compound  case  functional  remark  Y 3d binding energy shift with respect to the corresponding site in the pristine bulk [eV]  Y 3d BE shift referenced to the mean over Y sites in the pristine host [eV]  initial-state Y 3d binding-energy shift with respect to the corresponding site in the pristine crystal [eV]  core-hole screening component of the yttrium 3d XPS chemical shift vs. the same crystallographic site in the defect-free crystal [eV]
cubic Y2O3  aluminum–vacancy defect pair (Al(Y)–V(O)), charge -2, on the Y site with 6 O at 2.25 to 2.33 Å, atom: Y with 5 O at 2.24 to 2.44 Å, 2.2 Å from the defect  r2SCAN ΔSCF  such values missed their lab check, which had only other elements  -1.38  -1.41  -0.58  -0.80